scandium trialuminide (space group Pm-3m, #221), L1_2 structure, uniaxial compression along [110], all other stress components relaxed / r2SCAN (remark: past the first instability in r2SCAN) / transverse strain (perpendicular to the load and to [001], at 18% compressive strain): 2.6 % / transverse strain (perpendicular to the load and to [001], at 20% compressive strain): 2.6 % / transverse strain (perpendicular to the load and to [001], at 22% compressive strain): 3.1 % / transverse strain (perpendicular to the load and to [001], at 24% compressive strain): 3.5 % / transverse strain (perpendicular to the load and to [001], at 26% compressive strain): 3.4 % / transverse strain (perpendicular to the load and to [001], at 28% compressive strain): 3.2 %
MoS2 (space group P63/mmc), 2H polytype, in tension along [0001], other stresses relaxed / r²SCAN+rVV10 / transverse strain (perpendicular to the load and to [2-1-10], at 1% tensile strain): 0.0 % / transverse strain (perpendicular to the load and to [2-1-10], at 2.5% tensile strain): -0.1 % / transverse strain (perpendicular to the load and to [2-1-10], at 5% tensile strain): -0.1 % / transverse strain (perpendicular to the load and to [2-1-10], at 7.5% tensile strain): -0.1 % / transverse strain (perpendicular to the load and to [2-1-10], at 8.8% tensile strain): -0.1 % / transverse strain (perpendicular to the load and to [2-1-10], at 10% tensile strain): -0.1 %
boron arsenide (space group F-43m, #216), stretched along [221], otherwise unconstrained / r2SCAN / transverse strain (along [1-10], at 15% tensile strain): -0.3 % / transverse strain (along [1-10], at 17.5% tensile strain): -0.3 % / transverse strain (along [1-10], at 20% tensile strain): -0.4 %
Rh (space group Fm-3m), in tension along [221], other stresses relaxed / r2SCAN / transverse strain (along [1-10], at 1% tensile strain): -0.1 % / transverse strain (along [1-10], at 2.5% tensile strain): -0.3 % / transverse strain (along [1-10], at 5% tensile strain): -0.6 % / transverse strain (along [1-10], at 7.5% tensile strain): -0.9 %
vanadium carbide (space group Fm-3m, #225), stretched along [111], otherwise unconstrained / r2SCAN (remark: run without spin, though a magnetic state lies lower at the highest stress; past the first instability in r2SCAN) / transverse strain (along [1-10], at 25% tensile strain): -5.0 % / transverse strain (along [1-10], at 27.5% tensile strain): -5.6 % / transverse strain (along [1-10], at 30% tensile strain): -6.1 % / transverse strain (along [1-10], at 32.5% tensile strain): -6.7 % / transverse strain (along [1-10], at 35% tensile strain): -7.5 % / transverse strain (along [1-10], at 37.5% tensile strain): -8.2 %
RhSi (space group P213), B20 structure, in tension along [110], other stresses relaxed / r2SCAN / transverse strain (along [001], at 1% tensile strain): -0.4 % / transverse strain (along [001], at 2.5% tensile strain): -0.9 % / transverse strain (along [001], at 5% tensile strain): -1.8 % / transverse strain (along [001], at 7.5% tensile strain): -2.6 % / transverse strain (along [001], at 10% tensile strain): -3.3 % / transverse strain (along [001], at 10.8% tensile strain): -3.5 %
niobium nitride (space group Fm-3m, #225), stretched along [111] with all other stress components relaxed to a constant 8 GPa hydrostatic pressure, stress and strain in excess of their hydrostatic values / r2SCAN (remark: in r2SCAN the structure is unstable, or nearly so, even before it's strained) / transverse strain (perpendicular to the load and to [1-10], at 40% tensile strain): -9.0 % / transverse strain (perpendicular to the load and to [1-10], at 42.5% tensile strain): -9.1 % / transverse strain (perpendicular to the load and to [1-10], at 45% tensile strain): -9.3 % / transverse strain (perpendicular to the load and to [1-10], at 47.5% tensile strain): -9.4 % / transverse strain (perpendicular to the load and to [1-10], at 50% tensile strain): -9.6 % / transverse strain (perpendicular to the load and to [1-10], at 52.5% tensile strain): -9.8 %
zinc oxide (space group P6_3mc, #186), hexagonal wurtzite, hydrostatic pressure held at 8 GPa, stretched along [0001], other stresses kept at their hydrostatic values, stress and strain zeroed after pressurization / r2SCAN / transverse strain (perpendicular to the load and to [2-1-10], at 1% tensile strain): -0.4 % / transverse strain (perpendicular to the load and to [2-1-10], at 2.5% tensile strain): -0.9 % / transverse strain (perpendicular to the load and to [2-1-10], at 5% tensile strain): -1.9 % / transverse strain (perpendicular to the load and to [2-1-10], at 7.5% tensile strain): -2.8 % / transverse strain (perpendicular to the load and to [2-1-10], at 10% tensile strain): -3.6 % / transverse strain (perpendicular to the load and to [2-1-10], at 12.5% tensile strain): -4.3 %